Simulation summary

| crystal | space group | system | theory | result |
|---|---|---|---|---|
| Co2OCl2 | No. 164 | start: HSE06 | G0W0@HSE06 | E_g (G0W0/HSE06) 4.83 eV; G0W0/HSE06 lowest spin-allowed direct bandgap 5.25 eV; energy separation between spin-up and spin-down conduction band minima from one-shot GW on HSE06 0.00 eV; energy separation between spin-up and spin-down valence band maxima from one-shot GW on HSE06 0.00 eV |
| InLi3O3 | No. 163 | - | HSE06 hybrid DFT | calculated E_gap 4.74 eV |